DFT results

compound & symmetry & theory & mean Bader basin volume (Fe) [Å³] & mean Bader basin volume (Ni) [Å³] \\
\hline
Fe$_{5}$Ni & P4/mmm & r2SCAN meta-GGA & 11.8 & 11.5 \\